| Compound | Space group | Functional | Calculated VBM–CBM gap [eV] |
|---|---|---|---|
| Ag$_{5}$Br$_{4}$F | R3m | r²SCAN+rVV10 | 0.4 |